Formula; Symmetry; System; Theory; Net magnetic moment [μB per atom]
FePt2Pd6; C2/m; -; vdW-DF2; 0.54
Sr₄CrFeO₆; C2/m, No. 12; +0.8% strain applied along the [001] axis; r2SCAN meta-GGA; 0.00